Computed values

Crystal & Symmetry & Theory & Minimum Co–C interatomic distance [Å] & Minimum Co–B interatomic distance [Å] & Minimum Y–C interatomic distance [Å] \\
\hline
YCo$_2$BC & No. 63 & r2SCAN & 1.75 & 2.22 & 2.45 \\